crystal; space group; case; method; remark; result
tetragonal ordered Sr0.5Ca0.5Se; P4/nmm, no. 129; V(Ca); HSE06 hybrid DFT; further charges may be stable; "transition level ε(2+/0) measured from the VBM 0.60 eV; transition level ε(2+/0) measured down from the CBM 2.40 eV; transition level ε(0/2−) measured from the VBM 0.68 eV; transition level ε(0/2−) measured down from the CBM 2.32 eV"
CuAu-ordered Ga0.5Al0.5As; -; C(As); r²SCAN with HSE06 band edges; -; "acceptor ionization energy (0/−) 0.04 eV; transition level ε(0/−) measured down from the CBM 1.80 eV"
monoclinic C7H6Cl2N4; P21/c, no. 14; V(Cl), atomic position 4e: 0.21, 0.54, 0.84; r²SCAN+rVV10 with HSE06 band edges; -; "transition level ε(+/0) measured from the VBM 0.85 eV; donor ionization energy (+/0) 2.79 eV; acceptor ionization energy (0/−) 3.62 eV; transition level ε(0/−) measured down from the CBM 0.03 eV"
β-SrHfS3; -; Sr(i); r²SCAN with HSE06 band edges; further charges may be stable; "transition level ε(2+/+) measured from the VBM 2.31 eV; transition level ε(2+/+) measured down from the CBM 0.02 eV; transition level ε(+/0) measured from the VBM 2.32 eV; donor ionization energy (+/0) 0.00 eV"